Simulation summary

formula & space group & case & method & remark & result & measured \\
\hline
TiPt intermetallic & P4/mmm, no. 123 & (110) slab, 13.8 Å thick film & PBEsol & - & E$_{vac}$ − E$_F$ 4.4 eV & - \\
Y$_3$Cu$_9$Al$_2$ intermetallic & C2/m, no. 12 & - & r2SCAN & - & electronic density of states near the Fermi level (within about 0.4 eV) 0.488 states/eV per atom & - \\
hafnium iron germanide (HfFe$_4$Ge$_6$) & I$\bar{4}$2m, no. 121 & - & HISS+SOC & - & theoretical largest eigenvalue gap in the neighborhood of the Fermi level 0.797 eV; theoretical HOMO-LUMO energy gap ΔE$_{HL}$ 0.797 eV & - \\
cadmium sulfide (CdS) & R3m, no. 160 & neutral Cd vacancy (site 2 of 3), calculated in a cell of 24 atoms & r²SCAN+D3(BJ) & doubtful: the moment doesn't fit the electron count, so bands are partly filled on this k-mesh & theoretical largest eigenvalue gap in the neighborhood of the Fermi level 1.571 eV; theoretical HOMO-LUMO energy gap ΔE$_{HL}$ 0.000 eV & undoped CdS (greenockite, P63mc): band gap 2.4 eV \\
Ag$_2$BeI$_4$ & I$\bar{4}$2m & Br at the I position ($\mathrm{Br_{I}}$), 25% Br-doped & r2SCAN & - & theoretical largest eigenvalue gap in the neighborhood of the Fermi level 2.939 eV; theoretical HOMO-LUMO energy gap ΔE$_{HL}$ 2.939 eV & - \\
layered NbLiO$_2$ & - & Sn replacing Nb, 1/8 substitution & PBEsol & doubtful: the moment doesn't fit the electron count, so bands are partly filled on this k-mesh & total magnetic moment per cell 0.874 μ_B; largest local magnetic moment (spin contribution) 0.070 μ_B & - \\
Ca$_2$LaCu$_4$Ga$_2$ intermetallic & C2/m, no. 12 & (110) slab, 7.8 Å thick film & HSE06 & doubtful: it includes the strain energy of another functional's geometry & E$_{surf}$ 1.1 J/m2 & - \\
ScAu$_2$Zn$_2$Ga intermetallic & P$\bar{3}$m1, no. 164 & (10$\bar{1}$0) slab, 11.6 Å thick film & HISS & doubtful: it includes the strain energy of another functional's geometry & E$_{surf}$ 1.1 J/m2 & - \\
Hf$_2$RuAl$_3$ intermetallic & P6$_3$/mmc, no. 194 & - & r2SCAN & - & electronic density of states near the Fermi level (within about 0.4 eV) 0.674 states/eV per atom & - \\
PbFCl-type NdSF & - & - & PBEsol & - & formation energy from the elements -3.0 eV atom⁻¹ & - \\
titanium tantalum niobium selenide (Ti$_2$TaNbSe$_8$) & Cm, no. 8 & - & PET-OMAD-S (machine-learned potential) & - & v$_t$ (polycrystal) 2.214 km/s; Debye temperature (elastic) 253.6 K & - \\
Y3Sn2Ge2 & Cmcm & - & PET-MAD-S 1.6 (machine-learned potential) & - & bulk modulus K 64 GPa & - \\